HSE06 hybrid DFT predicts that BiAlO₃ [R-3, No. 148] has a theoretical bandgap in the monolayer limit of 4.50 eV.
r²SCAN with HSE06 band edges predicts that an indium-site vacancy (V_In) in PrInO₃ [Pnma, No. 62] (remark: further charges may be stable) has a ZPL of the conduction-band-to-defect transition (initial charge state +1) of 2.90 eV and a Franck–Condon relaxation energy on electron trapping by the +1 charge state of 2.84 eV.
r2SCAN meta-GGA predicts that the (111) face of L21 Rh₂MnAl (terminated by Rh over Al) has an E_vac − EF of 4.4 eV.
r2SCAN meta-GGA predicts that the (10-1) face of GaRuO₄ [P2₁/c, No. 14] (terminated by 2 O over GaRu) has a Ru magnetic moment (topmost sites, within atomic spheres) of 1.23 Bohr magnetons.
HSE06 hybrid DFT gives a magnesium-on-gallium antisite (Mg_Ga) in MgGa₂GeN₄ [I-42m, No. 121] (remark: further charges may be stable) a (−1/0) CTL above the VBM of 0.36 eV and a (−1/0) CTL below the CBM of 3.07 eV.
r²SCAN+rVV10 gives MnTaS4 [Pmn21] an E_exf of 21.2 meV/Å², an energy per atom required to isolate a layer from the bulk of 69 meV atom⁻¹, an exfoliation energy from a more stable stacking of 21.6 meV/Å², a Fermi-level DOS of the isolated layer of 0.27 per eV per atom and a monolayer work function of 5.49 eV.
r²SCAN+rVV10 with HSE06 band edges gives Ag₂BeSnSe₄ [I-4, No. 82] a p-type limit of EF − EV of 0.05 eV and a depth of the n-type pinning level below EC of 0.39 eV.
r²SCAN+rVV10 with HSE06 band edges predicts that sulfur replacing oxygen (S_O) in β-V₂O₅ (Wyckoff 2e, x = 0.68, y = 0.25, z = 0.0) (remark: further charges may be stable) has a no. of unpaired electrons for defect charge +4 of 0.00, a no. of unpaired electrons for defect charge +2 of 0.00, a no. of unpaired electrons for defect charge +1 of 1 and a no. of unpaired electrons for defect charge 0 of 0.00.
HSE06 hybrid DFT predicts that zinc replacing indium (Zn_In) in InF₃ [R-3c, No. 167] (remark: further charges may be stable) has a (−1/0) CTL above the VBM of 1.67 eV and a (−1/0) CTL below the CBM of 4.78 eV.
HSE06 hybrid DFT gives a zinc-site vacancy (V_Zn) in ordered ZnTe₀.₂₅Se₀.₇₅ [P-43m, No. 215] (remark: further charges may be stable) an emission FWHM at 300 K for electron capture in charge state -1 of 0.27 eV.
r²SCAN+rVV10 with HSE06 band edges predicts that carbon replacing nitrogen (C_N) in La₄N₂Se₃ [C2/c, No. 15] has a no. of unpaired electrons for defect charge +3 of 0.00, a no. of unpaired electrons for defect charge +2 of 1, a no. of unpaired electrons for defect charge +1 of 0.00 and a no. of unpaired electrons for defect charge -1 of 0.00.
HSE06 hybrid DFT predicts that fluorine at an interstitial site paired with lanthanum replacing zirconium (Fᵢ–La_Zr) in monoclinic ZrO₂ [P2₁/c, No. 14] (remark: the host may rearrange around La_Zr–F_i(0)) has a total magnetisation (charge state 0) of 0 Bohr magnetons.